Simulation summary

Q: What does MACE-MPA-0 (machine-learned potential) give for monoclinic TaNbPt2SSe7 in Pm (remark: doubtful: it includes the strain energy of another functional's geometry)?
A: The energy of mixing from Ta2Pt2SSe7 and Nb2Pt2SSe7 in the Pm structure is 0.298 meV/atom.